Computed values

B1 Ni2 (I4/mcm), aluminum substituting for boron (Al<sub>B</sub>), 12.5% Al by PBEsol => near-Fermi-level density of states (DOS, window half-width ≈ 0.4 eV) 0.675 states/eV per atom